Within PBEsol on r²SCAN+rVV10 geometries, a t-HfO2 (112) slab in vacuum (P42/nmc, 8 cation layers) (top and bottom surfaces each with 1 × (3 O removed, 2 N put in their place) per 36 Å² in-plane cell, indices in the 3.6 × 3.6 × 5.2 Å basis) (remark: not checked against measurements; the bare film is only metastable; it may have no barrier to the lower form; only metastable) is found to have a formation energy from the clean slab per 2 N substituted for 3 O (NH3 consumed, H2O released, negative if exothermic) of 3.796 eV.